Computed values

| formula | system | theory | remark | result |
|---|---|---|---|---|
| amorphous Ga-Zn oxide (Ga:Zn = 2:1) | O atom (bonded to 3 Ga at 1.84 to 1.89 Å) (the lower in coupling of 2 such), defect-free, quenched sample 3 | HSE06 on r2SCAN geometries | such values missed their lab check; a learned potential made the glass | ¹⁷O QCC (C_Q) 5.70 MHz |
| Ga-Zn-O in the amorphous phase (Ga:Zn at. ratio 1:2) | O atom (bonded to 4 Zn; 3.81 Å from the defect) at an O vacancy (charge +2; the missing O was bonded to 1 Ga and 3 Zn; nearest metals Zn at 2.5 Å, Zn at 2.7 Å, Zn at 2.8 Å, Zn at 2.9 Å and Ga at 3.0 Å) | r²SCAN | such values missed their lab check; a learned potential made the glass; includes a lasting rearrangement of the glass | ¹⁷O QCC (C_Q) -1.92 MHz; ηQ 0.01 |
| amorphous mixed oxide of indium, gallium and zinc in the atomic proportions 2:1:3 | O atom (bonded to 2 In and 2 Zn; to 2 In and 1 Zn without the defect; 3.02 Å from the defect) at interstitial H (charge -1; as a hydroxyl; nearest metals Zn at 2.5 Å, Zn at 2.5 Å, In at 2.7 Å, Ga at 2.7 Å and Zn at 3.2 Å) | r²SCAN | such values missed their lab check; a learned potential made the glass; it may ionize in a larger cell; metals trap two of the electrons, and in HSE06 such forms are almost never as stable as charge +1 | ¹⁷O QCC (C_Q) 2.82 MHz; ηQ 0.46 |
| In-Zn-O in the amorphous phase (In:Zn at. ratio 2:1) | O atom (bonded to 3 In and 2 Zn at 1.98 to 2.53 Å), defect-free, quenched sample 6 | r²SCAN | such values missed their lab check; a learned potential made the glass | ¹⁷O QCC (C_Q) -2.09 MHz; ηQ 0.87 |
| amorphous In-Ga oxide (In:Ga = 1:1) | O atom (bonded to 1 In and 2 Ga at 1.84 to 2.10 Å), defect-free, quenched sample 7 | r²SCAN | such values missed their lab check; a learned potential made the glass | ¹⁷O QCC (C_Q) 4.69 MHz; ηQ 0.27 |
| In-Zn-O in the amorphous phase (In:Zn at. ratio 1:2) | O atom (bonded to 1 In and 3 Zn; 2.61 Å from the defect) at interstitial H (charge +1; as a hydroxyl; nearest metals Zn at 2.4 Å, Zn at 2.5 Å, In at 2.7 Å, In at 2.7 Å and Zn at 3.0 Å) | r²SCAN | such values missed their lab check; a learned potential made the glass | ¹⁷O QCC (C_Q) 3.31 MHz; ηQ 0.73 |
| amorphous In-Ga-Zn oxide (In:Ga:Zn = 2:1:2) | O atom (bonded to 2 In and 1 Zn at 1.95 to 2.13 Å), defect-free, quenched sample 7 | HSE06 on r2SCAN geometries | such values missed their lab check; a learned potential made the glass | ¹⁷O QCC (C_Q) 3.65 MHz |
| amorphous In-Ga oxide (In:Ga = 1:5) | O atom (bonded to 3 Ga at 1.84 to 1.98 Å), defect-free, quenched sample 7 | r²SCAN | such values missed their lab check; a learned potential made the glass | ¹⁷O QCC (C_Q) 5.00 MHz; ηQ 0.20 |
| amorphous mixed oxide of indium, gallium and zinc in the atomic proportions 3:1:1 | O atom (bonded to 2 In, 1 Ga and 1 Zn; 4.00 Å from the defect) at interstitial H (charge -1; as H on metal; nearest metals In at 1.9 Å, In at 2.0 Å, Zn at 2.7 Å, Ga at 2.9 Å and In at 3.4 Å) | HSE06 on r2SCAN geometries | such values missed their lab check; a learned potential made the glass; usually not the lowest form at this charge | ¹⁷O QCC (C_Q) 2.86 MHz |
| amorphous mixed oxide of indium, gallium and zinc in the atomic proportions 10:1:1 | O atom (bonded to 4 In; 2.81 Å from the defect) at an O vacancy (charge 0; the missing O was bonded to 4 In; nearest metals In at 1.4 Å, In at 2.1 Å, In at 2.2 Å, In at 2.5 Å and In at 3.8 Å) | HSE06 on r2SCAN geometries | such values missed their lab check; a learned potential made the glass; it may ionize in a larger cell | ¹⁷O QCC (C_Q) 2.07 MHz |
| amorphous mixed oxide of indium, gallium and zinc in the atomic proportions 1:1:2 | O atom (bonded to 4 Zn; 3.33 Å from the defect) at interstitial H (charge -1; as a hydroxyl; nearest metals Zn at 2.4 Å, Zn at 2.5 Å, Zn at 2.5 Å, Ga at 2.5 Å and Zn at 2.9 Å) | r²SCAN | such values missed their lab check; a learned potential made the glass; it may ionize in a larger cell; metals trap two of the electrons, and in HSE06 such forms are almost never as stable as charge +1 | ¹⁷O QCC (C_Q) 1.63 MHz; ηQ 0.78 |
| In-Zn-O in the amorphous phase (In:Zn at. ratio 5:1) | O atom (bonded to 3 In and 1 Zn at 1.95 to 2.19 Å), defect-free, quenched sample 5 | r²SCAN | such values missed their lab check; a learned potential made the glass | ¹⁷O QCC (C_Q) -0.85 MHz; ηQ 0.81 |
| amorphous mixed oxide of indium, gallium and zinc in the atomic proportions 5:1:6 | O atom (bonded to 2 In and 1 Ga; 3.18 Å from the defect) at an O vacancy with one H 3.2 Å away (charge -1; as H on metal; the missing O was bonded to 1 In, 1 Ga and 1 Zn; the metals nearest to the vacant site are In at 1.7 Å, In at 2.0 Å, In at 2.3 Å, Zn at 2.3 Å and Zn at 3.7 Å) | r²SCAN | such values missed their lab check; a learned potential made the glass; the structure isn't a minimum in HSE06; metals trap two of the electrons, and in HSE06 such forms are almost never as stable as charge +1 | ¹⁷O QCC (C_Q) 3.79 MHz; ηQ 0.49 |
| amorphous Ga2O3 | O atom (bonded to 3 Ga at 1.82 to 1.91 Å), defect-free, quenched sample 6 | r²SCAN | such values missed their lab check; a learned potential made the glass | ¹⁷O QCC (C_Q) 5.43 MHz; ηQ 0.51 |
| Ga-Zn-O in the amorphous phase (Ga:Zn at. ratio 1:1) | O atom (bonded to 1 Ga and 3 Zn at 1.91 to 2.29 Å), defect-free, quenched sample 3 | HSE06 on r2SCAN geometries | such values missed their lab check; a learned potential made the glass | ¹⁷O QCC (C_Q) 3.94 MHz |
| In-Zn-O in the amorphous phase (In:Zn at. ratio 1:3) | O atom (bonded to 1 In and 3 Zn; 3.02 Å from the defect) at an O vacancy with one H 3.4 Å away (charge -1; as H on metal; the missing O was bonded to 3 In and 1 Zn; the metals nearest to the vacant site are In at 1.7 Å, Zn at 2.0 Å, Zn at 2.2 Å, Zn at 2.7 Å and Zn at 3.0 Å) | LAK on r2SCAN geometries | such values missed their lab check; a learned potential made the glass; it may ionize in a larger cell; metals trap two of the electrons, and in HSE06 such forms are almost never as stable as charge +1 | ¹⁷O QCC (C_Q) -2.21 MHz |